DFT results

When orthorhombic Ta11Cr (Cmmm) is calculated with r2SCAN meta-GGA, the maximum first-shell bond length around chromium is 2.796 Å. We ran DFT (PBEsol) on cubic ScMnIr4 (F-43m) (remark: not the ground state) and found that its E_f is -0.22 eV/atom. When CrRu2Ir6 (C2/m) (+0.8% biaxial strain in the (001) plane) is calculated with r2SCAN meta-GGA, the unit cell dimension a is 14.17 Å, the unit cell dimension b is 2.729 Å, the lattice constant c is 6.691 Å, the ρ is 18.62 g/cm³, the avg. NN distance rNN is 2.632 Å and the minimum first-shell distance around Ru is 2.604 Å. We ran PET-OMAD-S (machine-learned potential) on tetragonal CuInSn (P4mm) (remark: without LO-TO splitting) and found that its highest Γ-point phonon frequency is 124 cm^-1. When monoclinic Si3Se4 (C2/m) is calculated with r2SCAN+D3(BJ), the calculated band gap Eg is 0.00 eV. We ran DFT-LDA on MgPb3Se2Te2 (Cmmm) (remark: doubtful: it includes the strain energy of another functional's geometry) and found that its E_f is -0.52 eV/atom. We ran DFT (PBEsol) on orthorhombic Nb5Pb (Cmmm) (+0.5% isotropic strain within the (010) plane) and found that its calculated band gap Eg is 0.00 eV. We ran r2SCAN meta-GGA on orthorhombic BaSr3O8 (Fmmm) (under uniaxial strain of -2% in the [001] direction) and found that its mean atomic volume is 15.7 Å³ per atom. When HfO3 (Cmcm) (+1% biaxial strain in the (010) plane) is calculated with HSE06+BSE, the ground-state direct-exciton binding energy is 2.026 eV, the 589 nm reflectivity is 10.92 % and the index of refraction at 589 nm is 1.987. We ran DFT (PBEsol) on Pb3ZnSeTe3 (P3m1) and found that its harmonic mean of the directional hole effective masses is 0.464 mₑ and its median optical transition energy is 3.341 eV. We ran DFT (PBEsol) on In2Ga3As2Sb3 (R3m) and found that its E_f is -0.12 eV/atom. We ran HSE06 hybrid DFT on CsClF2 (R-3m) (remark: doubtful: it relaxed to a cell whose proportions differ from the given one's by over 8%) and found that its calculated band gap Eg is 5.62 eV. We ran vdW-DF-cx on orthorhombic C7Br9N (Fdd2) (remark: doubtful: it includes the strain energy of another functional's geometry) and found that its E_f is 0.04 eV/atom. We ran DFT (PBEsol) on cubic Li2ZnTi3O8 (P2_13) and found that its mean atomic volume is 10.3 Å³ per atom. When orthorhombic GaAlBi2 (Pmm2) (+3% isotropic strain within the (001) plane) is calculated with HSE06 hybrid DFT, the calculated band gap Eg is 0.00 eV. When monoclinic In4S2Se3Te (Pm) (at 3 GPa) is calculated with r2SCAN+D3(BJ), the unit cell dimension a is 6.850 Å, the unit cell dimension b is 3.882 Å, the lattice constant c is 9.198 Å, the ρ is 6.027 g/cm³, the avg. NN distance rNN is 2.581 Å and the minimum first-shell distance around Se is 2.560 Å. When orthorhombic Ba2Pd3O5 (Cmmm) is calculated with DFT (PBEsol), the mean atomic volume is 15.6 Å³ per atom. When tetragonal Sr4PbS5 (I4/m) is calculated with PET-MAD-S 1.6 (machine-learned potential) (remark: without LO-TO splitting), the highest Γ-point phonon frequency is 227 cm^-1. We ran HSE06 hybrid DFT on CsTaAs2O8 (C2/m) and found that its minimum first-shell distance around As is 1.631 Å and its maximum first-shell bond length around arsenic is 1.705 Å. When Al5P2AsSb2 (Imm2) (at 6 GPa) is calculated with DFT (PBEsol) (remark: doubtful), the electron effective mass is 0.44 mₑ. When cubic LiNbPtZn (F-43m) is calculated with HSE06 hybrid DFT, the compression modulus is 163 GPa. When orthorhombic Sr4TiCoO8 (Cmmm) (at 12 GPa) is calculated with r2SCAN meta-GGA (remark: doubtful: the cells may be in different spin or electronic states, so their differences needn't come from the stated change), the mean atomic volume is 12.1 Å³ per atom. When Al2Ni (I4/mcm) is calculated with WC, the mean density of states in a window of roughly ±0.4 eV centred on EF is 0.406 states/eV per atom. When anti-K2NiF4-type Ca4Bi2O ([001], [100] shear strain component = +1.2%) is calculated with HLE16, the harmonic mean of the directional hole effective masses is 0.254 mₑ.